{"compound": "Mg₁₈Zn₁₇SnSe₁₈S₁₈", "space_group": "P3m1", "method": "r2SCANh", "calculated energy gap [eV]": 1.9}
{"compound": "SiSeS", "space_group": "P2₁/c", "system": "substitutional vanadium on the Si site", "method": "r2SCAN+rVV10, against HSE06's band edges", "donor depth below Ec [eV]": 2.93, "acceptor ionisation energy (EA − EV) [eV]": 2.01, "distance of the deepest charge transition level from the closer band edge [eV]": 1.68}
{"compound": "MgBe₂Se₃", "space_group": "Cmc2₁", "system": "(010)-oriented surface", "method": "the study of adsorption in HSE06+D4 (starting from r2SCAN+rVV10's structures)", "energy of adsorption of oxygen from D4-corrected HSE06 [eV]": 1.32, "energy of adsorption of sulfur from D4-corrected HSE06 [eV]": 0.28, "oxygen adsorption energy minus sulfur adsorption energy using HSE06 with the D4 dispersion correction [eV]": 1.04}
{"compound": "PtN₂", "space_group": "Pa3̄", "method": "r2SCAN+rVV10", "shear elastic modulus [GPa]": 208, "Young's modulus of elasticity [GPa]": 516}
{"compound": "Y₂In", "space_group": "P6₃/mmc", "method": "r2SCAN", "ΔE vs. competing phases [meV/atom]": -3, "Fermi-level density of states [per eV per atom]": 0.60}
{"compound": "Mg₃CoCr₈F₄₈", "space_group": "P1̄", "method": "r2SCAN+U+rVV10", "V/N [A^3/atom]": 12}
{"compound": "BiSc₃Te₂", "space_group": "Cmcm", "system": "(310)-oriented surface", "method": "r2SCAN+rVV10", "surface energy [J/m2]": 0.9}
{"compound": "La₂O₂(O₂)", "space_group": "C2/m", "system": "Li interstitial (Liᵢ)", "method": "the study of a defect (r2SCAN, against HSE06's band edges)", "defect formation enthalpy at mid-gap EF under the growth conditions most favourable to the defect [eV]": 1.07, "interstitial formation energy at mid-gap (elemental reference) [eV]": -1.69}
{"compound": "Pb5Bi4", "space_group": "C2/m", "system": "(20-1) surface", "method": "r2SCAN+rVV10", "WF [eV]": 4.0}
{"compound": "YSc₂O₄", "space_group": "Cmcm", "method": "r2SCAN+rVV10", "magnetic moment [μ_B/atom]": 0.0}
{"compound": "Mn3V2O8", "space_group": "Cmce", "method": "r2SCAN", "shear elastic modulus [GPa]": 50, "Young's modulus of elasticity [GPa]": 131}
{"compound": "beta-K2SO4-type Tl₂SeO₄", "method": "HSE06", "calculated minimum direct band gap [eV]": 4.47, "calculated electronic band gap Eg with SOC included [eV]": 4.26}
{"compound": "ZrTaSb", "space_group": "I4/mmm", "method": "r2SCAN", "shear elastic modulus [GPa]": 47, "Young's modulus of elasticity [GPa]": 127}
{"compound": "HgGa₂Te₂", "space_group": "R3̄m", "method": "r2SCAN", "splitting between the spin-up and spin-down conduction band minima [eV]": 0.00, "energy separation to the next conduction band at the CBM [eV]": 0.66, "closest approach in energy of the top valence band to the next lower band around the VBM [eV]": 1.08, "minimum eigenvalue of the hole effective-mass tensor [m_e]": 0.10, "effective hole mass mh* along the direction of largest mass [m_e]": 1.04, "absolute VBM offset between spin channels [eV]": 0.00}
{"compound": "La₂IrCu₃", "space_group": "Pmmn", "system": "slab: large", "method": "r2SCAN", "energy of fluorine adsorption with the regularized-restored SCAN (r²SCAN) functional [eV]": -2.336}
{"compound": "Zn₂Ge₂AsP₃", "space_group": "C2", "method": "r2SCANh", "calculated minimum direct band gap [eV]": 2.01, "calculated electronic band gap Eg with SOC included [eV]": 1.82, "density [g/cm^3]": 4.51, "ΔE vs. competing phases [meV/atom]": 4}
{"compound": "SrMg₃In₂", "space_group": "P6/mmm", "method": "r2SCAN+rVV10", "density [g/cm^3]": 4.01, "ΔE vs. competing phases [meV/atom]": 65, "cohesive energy (E_coh) [eV/atom]": 2.36, "Fermi-level density of states [per eV per atom]": 0.41}
{"compound": "Zr₃SiN", "space_group": "Cmcm", "method": "r2SCAN+rVV10", "V/N [A^3/atom]": 16}
{"compound": "NbGe", "space_group": "Immm", "system": "(031)-oriented surface", "method": "r2SCAN", "surface energy [J/m2]": 1.8}
{"compound": "Y₃MgZn₄", "space_group": "R3̄m", "method": "r2SCAN", "formation energy per atom [eV/atom]": -0.4}
{"compound": "TaGeAs", "space_group": "P4/nmm", "method": "r2SCAN+rVV10", "calculated energy gap [eV]": 0.0}
{"compound": "BaSi3O4", "space_group": "P-62c", "system": "(10-10) surface", "method": "r2SCAN", "surface energy [J/m2]": 0.1}
{"compound": "GaSb₁₅Br₄₈", "space_group": "Cm", "system": "(201̄)-oriented surface", "method": "r2SCAN+rVV10", "surface energy [J/m2]": 0.1}
{"compound": "CeZn₂Al₂", "space_group": "I4/mmm", "system": "(112)-oriented surface", "method": "RPBE", "remark": "on (112), C nearest to Ce, O to Al", "RPBE energy barrier for dissociative chemisorption of CO₂(g) [eV]": 0.053}